DFT results

| compound | case | theory | remark | binding energy (positive if bound) relative to interstitial H 5.4 Å into the amorphous HfO2 (Fermi level at the VBM of monolayer MoS2) [eV] | binding energy (positive if bound) relative to interstitial H 5.4 Å into the amorphous HfO2 (Fermi level at mid-gap of monolayer MoS2) [eV] | binding energy (positive if bound) relative to interstitial H 5.4 Å into the amorphous HfO2 (Fermi level at the CBM of monolayer MoS2) [eV] |
|---|---|---|---|---|---|---|
| dangling bond on twofold Hf-coordinated O with H added near the interface between amorphous HfO2 and a MoS2 monolayer | at a depth of 1.5 Å in amorphous HfO2 from interface 2 | r²SCAN+rVV10 | one site in one model; a lower structure may be missing; not checked against measurements | 0.42 | 0.63 | 0.63 |